DFT results

Task: estimate the DFT (r2SCAN) result for the Al-S complex formed by replacing two Mo atoms with one Al and one S in Mo in Im-3m, #229 (supercell, N_sites = 108).
Answer: d(Al–S) in the lowest-energy structure found 5.11 Å